Calculated properties

r²SCAN predicts that Y2Ni3ZnSi4 (P-4m2, no. 115) has a n(Si 3p) per atom summed over filled states of 3.1 and an occupied Si 3p band centre relative to EF of -3.66 eV.